crystal  symmetry  case  theory  result
Bi4O11Ta2  P-1, No. 2  Sn_Bi, 2i site at (0.07, 0.05, 0.32)  r2SCAN with HSE06 band edges  luminescence band width at room temperature for capture of an electron by the defect with charge 0 0.60 eV
akimotoite (MgSiO3)  R-3  interstitial Si, in the growth that favours it most  r2SCAN with HSE06 band edges  midgap formation energy 5.32 eV
α-aluminium oxide  R-3c, No. 167  F_O-Ti_Al pair  HSE  E(2+/+) - E_VBM 3.47 eV; E_CBM - E(2+/+) 4.64 eV; E(+/0) - E_VBM 5.49 eV; E_CBM - E(+/0) 2.62 eV; E(0/2-) - E_VBM 7.52 eV; E_CBM - E(0/2-) 0.58 eV
layered perovskite distrontium iridium tetroxide  -  neutral Va_Sr, strontium-rich environment  r²SCAN  E_form 5.89 eV